DFT results

Q: What does HSE06@PBE give for a sheet of 2H-SnS2 (P-3m1) (2 layers)?
A: The conduction band minimum below the vacuum level is 4.99 eV.
In the lab, SnS2 (P-3m1) shows an electron affinity of 4.16 eV (single crystal, 300 K, slight surface contamination, possible band bending, XPS and IPES).

Task: estimate the PBEsol result for the (112̄0) facet of calcium thallium scandium nitride (CaTlScN₂) (R3m) (film 6.8 angstroms in thickness).
Answer: conduction band minimum below the vacuum level 2.38 eV

Q: What does HSE06@PBE give for the (100) facet of ordered GaP₀.₅As₀.₅ (P4̄m2) (film 17.7 angstroms in thickness)?
A: The conduction band minimum below the vacuum level is 3.87 eV.

Q: What does PBE+rVV10L give for the (001) surface of MgTiN2 (Pnma) (7.1 Å film)?
A: The conduction band minimum below the vacuum level is 2.83 eV.